Simulation summary

As2BGa (R3m), (0001) in-plane biaxial strain of -1.5%; r2SCAN; E(ε) − E(0) 5.553 meV per atom; average of the two in-plane principal stresses (tension taken as positive) -3.380 GPa
vacancy-ordered double perovskite Cl6Cs2Ti, (001) in-plane biaxial strain of -0.8%; PET-OMAD-S (machine-learned potential); E(ε) − E(0) 0.229 meV per atom; average of the two in-plane principal stresses (tension taken as positive) -0.154 GPa
MgZnO2 (P-6m2), +2% biaxial strain in the (0001) plane, other dimensions held; rigid-ion Morse (force field); E(ε) − E(0) 8.683 meV per atom; average of the two in-plane principal stresses (tension taken as positive) 5.907 GPa
cassiterite (O2Sn), (001) in-plane biaxial strain of +4.5%, no out-of-plane cell relaxation; PET-OMat-S (machine-learned potential); E(ε) − E(0) 46.16 meV per atom; average of the two in-plane principal stresses (tension taken as positive) 11.31 GPa